First-principles data

monoclinic HfO2 (space group P21/c), Si on Hf's site next to interstitial H, net spin 1 μB at charge 0 and 0 μB at charge -1 by DD-r2SCAN (remark: one charge is never the lowest (negative U); one vibration describes it poorly; such barriers missed their lab check, and real ones can be far lower) → classical barrier for electron capture at charge state 0 (configuration-coordinate diagram) 0.34 eV, non-radiative electron-capture barrier by Marcus theory, starting from charge state 0 0.12 eV